Calculated properties

DFT-r2SCAN gives Nb2V2W3 (space group C2/m) a C46 of 7.0 GPa.

DFT-r2SCAN predicts that Y3MnNi8 (space group R3m) has a C11 of 209 GPa, a C12 of 102 GPa, a C13 of 90.2 GPa, a C33 of 223 GPa, a C44 of 47.4 GPa and a C14 of -7.3 GPa.

DFT-r2SCAN gives CaZn2 (space group P6_3/mmc) a number of electrons in occupied 3d states per Zn atom of 10 and a centre of gravity of the occupied Zn 3d states with respect to the Fermi energy of -7.32 eV.

DFT-HSE06 predicts that ordered LiBr0.8Cl0.2 (space group P3m1) has a calculated electronic band gap of 6.10 eV.

DFT-r2SCAN gives Zr4PdAl (space group I422) a magnitude of the Pd quadrupole coupling constant of 30.5 MHz, a position of the highest-frequency peak in the palladium NQR spectrum of 9.16 MHz, a zz component of the Al electric-field-gradient tensor in its principal axis system of 1.52 ×10²¹ V/m², a quadrupole asymmetry parameter for aluminum of 0.00, a magnitude of the Al quadrupole coupling constant of 5.37 MHz and a position of the highest-frequency peak in the aluminum NQR spectrum of 1.61 MHz.

r²SCAN+rVV10 shifted to the HSE06 gap gives C20H6F12O12S4 (space group P-1) a calculated optical absorption onset relative to Eg of 0.00 eV, a direct-transition absorption onset at α = 10 × 10⁴ cm⁻¹ of 3.10 eV, a direct optical absorption coefficient α at λ = 589 nm of 0.00 per μm and an ideal solar cell efficiency for a 0.5 μm thick absorber with direct absorption only of 2.3 %.

DFT-r2SCAN gives SrAu2Ga2 (space group P4/nmm) a 4d-projected local density of states at the Fermi level per eV per strontium atom of 0.49, a 5d-projected local density of states at the Fermi level per eV per gold atom of 0.098, a 4s-projected local density of states at the Fermi level per eV per gallium atom of 0.053 and a 4p-projected local density of states at the Fermi level per eV per gallium atom of 0.53.

DFT-r2SCAN predicts that AgNiF4 (space group Cmmm) has a mean Ag spin magnetic moment including the spin polarization it induces of 0.75 μ_B and a mean Ni spin magnetic moment including the spin polarization it induces of 1.75 μ_B.